gas-phase reaction Mn(CO)5 → Mn(CO)4 + CO | PBE0-D3(BJ) | d_reactant(Mn-C), leaving ligand: 1.841 Å | total Mayer-Wiberg bond order to the leaving ligand: 0.79 | relaxed stretching force constant of the bond being broken: 255 N/m | Q_Bader(L), L = leaving ligand, reactant geometry: -0.18 e | electronic dissociation energy with fragments kept at their geometries in the reactant: 205 kJ mol⁻¹